DFT results

| Compound | Symmetry | Method | Result |
|---|---|---|---|
| monoclinic K₂Th₂PuTe₆ | C2/m | r2SCAN+rVV10 | d_NN(Th–Te) 3.14 Å; d_NN(Pu–Te) 3.20 Å; d_NN(K–Te) 3.49 Å |
| rhombohedral CaSc₂PaS₆ | R3 | r²SCAN | d_NN(Sc–S) 2.55 Å; d_NN(Pa–S) 2.74 Å; d_NN(Ca–S) 2.79 Å |
| Gd3FeAlS7 | P63 | r²SCAN | d_NN(Al–S) 2.23 Å; d_NN(Fe–S) 2.48 Å; d_NN(Gd–S) 2.79 Å |
| monoclinic Ru₂Ir | C2/m | r²SCAN | shortest Ru–Ru bond length 2.63 Å; d_NN(Ru–Ir) 2.65 Å |
| monoclinic BaPu₄S₈ | C2/m | r2SCAN+rVV10 | d_NN(Pu–S) 2.69 Å; d_NN(Ba–S) 3.18 Å |
| tetragonal V₂Ni₉Pt | P4/mmm | r²SCAN | d_NN(V–Ni) 2.40 Å; shortest Ni–Ni bond length 2.46 Å; d_NN(Ni–Pt) 2.51 Å |
| trigonal CaRe₃(OH)₃S₄·3H₂O | P3̄ | r2SCAN+rVV10 | d_NN(O–H) 0.97 Å; d_NN(Re–O) 2.10 Å; d_NN(H–S) 2.21 Å; d_NN(Ca–O) 2.33 Å; d_NN(Re–S) 2.40 Å |
| ZrTiNb14 | Cmmm | r²SCAN | shortest Nb–Nb bond length 2.77 Å; d_NN(Ti–Nb) 2.89 Å; d_NN(Zr–Nb) 2.89 Å |